Calculated properties

| formula | symmetry | functional | result |
|---|---|---|---|
| tetragonal CsKPbBr4 | I4mm | r²SCAN+rVV10 | m* of holes parallel to the (001) plane 0.25 m₀ |
| FeWCl5 | C2/c | r²SCAN+U+rVV10 | hole effective mass along a* 1.9 m₀; hole effective mass along c 4.6 m₀ |